Formula; Space group; System; Theory; Remark; Result
TaAl2; Pnma; Ta-site Ti, substitution level 1/8; r²SCAN+rVV10; -; N(E) within ~0.4 eV of EF 0.367 states/eV per atom
Pd2Te; I4/mmm; (001)-oriented surface, t_film = 16.5 Å; DFT-PBEsol; -; WF 4.37 eV
TiIrZn2; P21/m; (100) surface, 9.9 Å film; DFT (r2SCAN); -; "avg. NN distance rNN 2.469 Å; vertical distance between the film's topmost and bottommost nuclei 8.186 Å; shortest interatomic distance 2.360 Å"
CaAgGe2; Pnma; (110) surface, 9.2 Å film; r²SCAN+SOC; doubtful: it includes the strain energy of another functional's geometry; surface formation energy 0.86 J m-2
AgCu7; P2/m; neutral Ag vacancy, 32-atom cell; optPBE-vdW; -; N(E) within ~0.4 eV of EF 0.289 states/eV per atom
IrCo4Pt; P-3m1; (10-10)-oriented surface, t_film = 4.5 Å; hybrid DFT (HSE06); -; calculated bandgap 0.00 eV
La3Pt2Si4; C2/m; neutral La vacancy (site 2 of 2), 27-atom host supercell, chemical potentials taken from the elemental phases; WC; doubtful: it includes the strain energy of another functional's geometry; energy of formation 4.95 eV
CaRhSb2; P4/nmm; -; PET-OMat-S (machine-learned potential); -; formation energy per atom -0.66 eV atom⁻¹
RbKCdO2; I4mm; -; DFT-PBEsol; -; compression modulus 30 GPa
YAl2InN4; P2/m; -; GW (G0W0 from PBEsol); -; calculated bandgap 2.21 eV
Ag3Pd3Sn2; Pmm2; -; SevenNet-0 (machine-learned potential); -; volume per atom 17.7 Å^3/atom
Zn5S4Te; I-4; (100)-oriented surface, t_film = 13.0 Å; hybrid DFT (HSE06); -; calculated bandgap 2.56 eV
WMn2Ga; Fm-3m; -; DFT-PBEsol; -; "lattice parameter a 5.834 Å; D_calc 12.16 g/cm³; avg. NN distance rNN 2.526 Å; shortest interatomic distance 2.526 Å"
La2InGe; Amm2; (010)-oriented surface, t_film = 6.9 Å; hybrid DFT (HSE06); doubtful: it includes the strain energy of another functional's geometry; surface formation energy 1.14 J m-2
Ca2Cu3Ga; P63/mmc; -; DFT-PBEsol; -; volume per atom 17.2 Å^3/atom
Ba2AgIn7; C222; In-site Zn (site 1 of 5), substitution level 1/21; r²SCAN+SOC; -; N(E) within ~0.4 eV of EF 0.372 states/eV per atom
Si4AsN3O2; P1; -; TM; -; "lowest photon energy hν with α ≥ 10 μm⁻¹ 4.150 eV; reflectivity R(λ = 589 nm) 14.88 %; n(589 nm) 2.256; extinction coefficient k at 589 nm 0.000; n(193 nm) 2.295; extinction coefficient k at 193 nm 1.205"
Ca2BiF; P4/nmm; -; r²SCAN+D3(BJ)-ATM+SOC; -; orientationally averaged effective hole mass (harmonic average) 0.270 m_0
BeHg3S4; I-42m; -; hybrid DFT (HSE06); -; formation energy per atom -0.45 eV atom⁻¹
AuAsTe; Pca21; atomically thin sheet, layer count 1; HSE06+D3; -; calculated bandgap 1.07 eV
NiAgCu2; I4/mmm; (100)-oriented surface, t_film = 3.7 Å; HISS; -; calculated bandgap 0.00 eV
Na2ThAs2; P-3m1; -; TASK; -; "calculated largest Eg near the Fermi energy 2.229 eV; calculated HOMO-LUMO gap 2.229 eV"
Ga3AlAs4; P3m1; (11-20)-oriented surface, t_film = 10.0 Å; DFT (r2SCAN); -; ionization potential (IP) 5.44 eV
scheelite-type CsTcO4; -; (001)-oriented surface, t_film = 3.5 Å; hybrid DFT (HSE06); doubtful; calculated bandgap 5.54 eV